Q: What does r²SCAN+rVV10 give for the band of the wag of OH2 bonded to Mg (mixed with the rock of OH2 bonded to Mg; skeletal bend at Si bonded to four O; one mode per cell) at the reacting site before the step Mg-O-H* + Hf(NMe2)4 → Mg-O-Hf(NMe2)3* + HNMe2 (earlier: MgCp2 binds at O-H and loses Cp as CpH, then H2O replaces the grafted group's Cp with OH, releasing CpH) on α-cristobalite SiO2(101) slab bearing 4.9 single silanols (≡Si-OH) per square nanometer of surface (cell covering 1.6 square nanometres) (remark: such values missed their lab check in r2SCAN+rVV10; other bonds also changed, which the equation doesn't show)?
A: The harmonic wavenumber is 844 cm-1.